Computed values

Calculations on LuP₃O₉ in Cc with r2SCAN with spin–orbit coupling yield a spin-orbit-induced spin splitting in the valence band of 13 meV, a k-linear spin-splitting coefficient of the valence band of 0.09 eV Å and a spin-orbit-induced spin splitting in the conduction band of 0.00 meV.
Calculations on C₁₅H₉Br₃N₂O₄S in P1̄ with r2SCAN with spin–orbit coupling yield a spin-orbit-induced spin splitting in the valence band of 0.00 meV, a k-linear spin-splitting coefficient of the valence band of 0.00 eV Å, a spin-orbit-induced spin splitting in the conduction band of 0.00 meV and a spin-splitting coefficient αCB of 0.00 eV Å.